Computed values

Q: What does a mean-field microkinetic model on RPBE//rev-vdW-DF2 (worse than guessing on published processes) give for two-step (AB) thermal ALD of Ir on single-crystal Ir(111), A = IrF6, B = SiH4 (doses: 10 Pa for 2 s then 100 Pa for 10 s, with 5 s purges) (remark: this model missed its lab check; some by-products' volatility is assumed; no growth of Ir, with solid IrSi favoured; that may be false, as this functional puts deposition too far uphill)?
A: The net per-cycle Ir growth at 200 °C is 0.053 atoms/nm².